Calculated properties

When the reaction Ru(dmpd)2* → Ru(dmpd)* + dmpd* on Ru(10-15) precovered with 5.9 NH per nm² (1.69 nm² cell, dmpd: 2,4-dimethylpentadienyl) is calculated with harmonic transition-state theory on RPBE//rev-vdW-DF2 (remark: the layer rearranges into a higher form than its reference, and a lower one may exist; the search may have missed a lower arrangement of the layer; may be too fast, as any rise to the separated fragments isn't counted; DFT didn't follow the whole path; the reactant is unbound in this method, so this means little), the log10 of the forward rate constant in s⁻¹ at 200 °C is 13.0, the log10 of the forward rate constant in s⁻¹ at 300 °C is 13.1 and the log10 of the forward rate constant in s⁻¹ at 400 °C is 13.1.
We ran r2SCAN+rVV10//rev-vdW-DF2 on SiH3I on the mixed cobalt/silicon-terminated CoSi2 (110) surface (remark: the same calculation in rev-vdW-DF2 missed its lab check) and found that its ΔE_ads (negative for stable adsorption) is -1.72 eV and its ΔE_form with SiH4, HI and H2 gases as the energy reference is -2.41 eV.
We ran r2SCAN+rVV10 on Ge/1T-SnS2 monolayer (single adatom) (remark: this method missed its lab check on barriers; may depend on the cell and k-mesh) and found that its hopping barrier along the easiest diffusion direction is 0.307 eV.
We ran transition-state theory on PBEsol on Mg adatom at a close-packed V(110) step (remark: the same calculation in r2SCAN+rVV10 missed its lab check on barriers; the search for paths was incomplete; a saddle lies slightly off the traced path; the prefactor is assumed, and may be tenfold off) and found that its interlayer mass-transport rate per path, exchange mechanism, downward, at 25 °C is 0.041 s⁻¹, its interlayer mass-transport rate per path, exchange mechanism, downward, at 100 °C is 22 s⁻¹, its interlayer mass-transport rate per path, exchange mechanism, downward, at 250 °C is 29000 s⁻¹ and its interlayer mass-transport rate per path, exchange mechanism, downward, at 400 °C is 1.5e+06 s⁻¹.
We ran harmonic transition-state theory on RPBE//rev-vdW-DF2 on NH3* → NH2* + H* on Mo(321) already carrying 14.4 × 10¹⁴ NH/cm² (slab area 1.11 × 10⁻¹⁴ cm² per cell) (remark: the search may have missed a lower arrangement of the layer; any barrier to entering the layer is left out) and found that its log10 of the unblocked reaction probability per gas-surface encounter at 300 °C (no blocking by the layer) is -7.1.
We ran r2SCAN meta-GGA on a periodically ordered alloy containing 1 Y_W per 16 W lattice sites in wolfram (space group Im-3m) (W15Y cell in Pm-3m, no net charge, uniaxial-stress tension in [100], other stress components zero) and found that its energy relative to the unstrained structure at 15% tensile strain is 277.7 meV atom⁻¹ and its energy relative to the unstrained structure at 17.5% tensile strain is 341.8 meV atom⁻¹.
We ran HSE06 on r2SCAN geometries on an O atom (bonded to 4 In; 3.76 Å from the defect) at interstitial H (charge +1; as a hydroxyl; nearest metals In at 2.7 Å, In at 2.7 Å, In at 2.9 Å, Zn at 3.1 Å and In at 3.1 Å) in amorphous In-Ga-Zn oxide (In:Ga:Zn = 10:1:1) (remark: such values missed their lab check; a learned potential made the glass) and found that its ¹⁷O NMR quadrupolar coupling parameter C_Q is 2.00 MHz.
When Hf on In's site next to interstitial F in InGaZnO4 (space group P2/m) (with its cations ordered, on the In site with 6 O neighbours at a mean 2.19 Å, net spin 1 μB at charge +1 and 0 μB at charge 0, in a metastable form at charge +1) is calculated with HISS (remark: such values missed their lab check), the energy released on relaxing charge state +1 from the equilibrium geometry of charge state 0 to its own is 1.32 eV and the energy released on relaxing charge state 0 from the equilibrium geometry of charge state +1 to its own is 2.44 eV.
We ran rev-vdW-DF2//r2SCAN+rVV10 on the ligand transfer F* + AlCl(CH3)2 → Cl* + AlF(CH3)2, which hands Cl to a top Sc atom (originally bonded to 6 F) on hexacoordinate site on the (100) face of ScF3 (periodic surface cell, 1.62 nm² in area) (remark: not checked against measurements) and found that its initial-state adsorption energy E_ads (negative values indicate binding) is -1.93 eV, its overall reaction energy, separated reactants to separated products is -0.11 eV, its reaction energy from the separated reactants to the adsorbed products, before desorption is -2.27 eV and its desorption energy (E_des) of the gas-phase product is 2.16 eV.
We ran r2SCAN+rVV10 on an I atom (in I3Si; bonded to Si, and to Hf of the surface) of reacted SiI4 (split into I3Si (on Hf and O) and I (on Hf)) on hydroxylated m-HfO2(-111) with terminal and bridging OH coverages of 2.3 and 2.3 nm⁻² (adsorption density 0.76 nm⁻²) (remark: other products may be lower) and found that its I-Si bond distance is 2.46 angstrom, its adsorbate–substrate bond distance d(I–Hf) is 3.30 angstrom and its height along the surface normal, measured from the adsorbate-free slab's topmost heavy atom is 1.6 angstrom.
We ran r2SCAN-D4//ωB97X-D3(BJ) on the gas-phase abstraction Rh(EtCp)(CO)2 + CH3 → Rh(cyclo[C(CH2CH2)CHCHCHCH])(CO)2 + CH4 (remark: the same calculation in ωB97M-V missed its lab check on activation energies) and found that its ΔH‡ (298 K, doublet path, vs. separated reactants) is 39.5 kJ/mol.
We ran r2SCAN+rVV10 on the reaction NH3(g) + CH3* → NH2* + CH4(g) (exchange with a surface group; the molecule's H atom bonds to the surface group's C atom, and the rest of the molecule stays on the surface) at a surface Ga atom on otherwise clean GaN(10-10) (a neighbouring N bears H, 1.32 nm² cell) (remark: not checked against measurements; a higher saddle may lie on the way; the barrier may be largely the molecule's release from another site; the saddle covers only a later part of the step; the saddle covers only part of the step) and found that its reverse barrier height with respect to the products in their adsorbed state is 0.56 eV.